Computed values

| formula | system | functional | θ_max(F–Nb–O) [°] |
|---|---|---|---|
| gaseous NbF4(OiPr) | name: tetrafluoro(isopropoxo)niobium | ωB97X-D3(BJ) | 113 |